Compound  Symmetry  System  Functional  Remark  Result
ZnGaInO₄  P2/m  V_{Ga}, Ga and Zn ordered in rows, charge -2, spin 1/2, about Cs symmetry, nucleus: Ga with 5 O at 1.81 to 2.15 Å, 2.15 Å from the atom with the most spin  DFT-HSE06  this charge is never the stable one; a lower, rearranged state exists; the state is in doubt  ⁶⁹Ga quadrupolar coupling constant CQ -20.8 MHz; quadrupolar asymmetry parameter ηQ 0.31; net spin within the atom's Voronoi cell -0.005 electrons; net s-electron spin within the atom's projector augmented-wave sphere -0.003 electrons; p-projected spin magnetization within the atom's PAW sphere -0.005 electrons; d-projected spin magnetization within the atom's PAW sphere 0.001 electrons
wurtzite GaN  P6₃mc  Tiᵢ, charge +1, spin 3/2, about C3v symmetry, nucleus: Ga with 4 N at 1.94 to 1.95 Å, 5.63 Å from the atom with the most spin, mean of 3 alike  DFT-HSE06  the ground state is unsure  ⁶⁹Ga quadrupolar coupling constant CQ 2.38 MHz; quadrupolar asymmetry parameter ηQ 0.71; net spin within the atom's Voronoi cell 0.001 electrons
beta-Ga2O3  C2/m  Cu on Ga's site, charge -1, spin 1/2, on the Ga site with 6 O at a mean 2.00 Å, about C1 symmetry, nucleus: Ga with 4 O at 1.82 to 1.88 Å, 3.32 Å from the atom with the most spin, mean of 2 alike  PBEsol on HSE06 geometries  -  ⁶⁹Ga quadrupolar coupling constant CQ 16.5 MHz; net spin within the atom's Voronoi cell 0.005 electrons